Computed values

tantalum niobium carbide TaNb5C6 (space group #174)
functional: r2SCAN meta-GGA
remark: doubtful: the cell and its end members may not have kept one structure
mixing enthalpy with respect to P-62m TaC and P-62m NbC: -11.30 meV per atom